DFT results

| Formula | Space group | System | Method | Mean atomic volume [Å³/atom] |
|---|---|---|---|---|
| HgPbSTe | R3m | under 0.5 GPa | MACE-MPA-0 (machine-learned potential) | 28.1 |